SiC in F4̄3m, cubic, C-site Ge at the (111) ISF, charge state 0, relative to its bulk site
functional: PBEsol on rescaled r2SCAN geometries (VASP)
remark: not checked against measurements
relative defect energy ΔE at a hexagonal (h) site 0.3 Å from the fault mid-plane towards the anion-polar face: -0.039 eV
site energy ΔE in a hexagonal (h) stacking environment, 2.2 Å from the centre of the planar defect towards the cation-terminated face: -0.024 eV

Si in P6₃/mmc, hexagonal, S substituting for Si at the I3-type (T2) stacking fault on the (0001) plane, charge state 0, relative to its bulk site
functional: r2SCAN (VASP)
remark: not checked against measurements
segregation energy in a hexagonally stacked layer 1.2 Å from the fault centre: 0.107 eV
site energy ΔE in a cubic (ABC) stacking environment, 2.0 Å from the central plane of the planar defect: -0.015 eV
site energy ΔE in a cubic (ABC) stacking environment, 4.3 Å from the central plane of the planar defect: 0.016 eV
segregation energy in a hexagonally stacked layer 5.1 Å from the fault centre: 0.174 eV
segregation energy in a hexagonally stacked layer 13.8 Å from the fault centre: 0.007 eV